1. orthorhombic ScTaO$_2$ (No. 58), +1% biaxial strain in the (100) plane: DFT-PBEsol N(E) within ~0.2 eV of E$_F$ 0.299 states/eV per atom, strain energy 3.012 meV/atom, mean in-plane normal stress in the tension-positive convention 5.132 GPa
2. orthorhombic Hf$_3$ZrCN$_3$ (No. 38): DFT-PBEsol N(E) within ~0.2 eV of E$_F$ 0.280 states/eV per atom
3. cubic HgAg$_3$ (No. 221), on the lattice of HgTi3: DFT (r2SCAN) N(E) within ~0.2 eV of E$_F$ 0.233 states/eV per atom, average Fermi velocity 14.23 10⁵ m/s
4. hexagonal NiSe (P63/mmc), +2% biaxial strain in the (0001) plane: LAK N(E) within ~0.2 eV of E$_F$ 0.623 states/eV per atom